Simulation summary

Sc$_{4}$Ti$_{4}$Nb$_{8}$C$_{12}$ON$_{4}$ (space group Cm), nonmagnetic calculation by r2SCAN → volumetric mass density 6.04 g/cc, cohesive energy E$_{c}$ 7.11 eV atom⁻¹, electronic density of states at the Fermi level N(E$_{F}$) 0.258 per eV per atom
Ni$_{4}$In$_{2}$RhRuO$_{12}$ (space group P1) by r2SCAN → volumetric mass density 7.09 g/cc, E$_{compound}$ − E$_{competing}$ phases 90 meV atom⁻¹, cohesive energy E$_{c}$ 4.68 eV atom⁻¹, electronic density of states at the Fermi level N(E$_{F}$) 0.22 per eV per atom
Zr$_{2}$O$_{2}$SeS (space group P4/nmm) by r2SCAN+rVV10 → volumetric mass density 6.09 g/cc, cohesive energy E$_{c}$ 6.65 eV atom⁻¹
Y$_{2}$Pd (space group Pnma) by PBEsol → volumetric mass density 6.43 g/cc, E$_{compound}$ − E$_{competing}$ phases -4 meV atom⁻¹, electronic density of states at the Fermi level N(E$_{F}$) 1.11 per eV per atom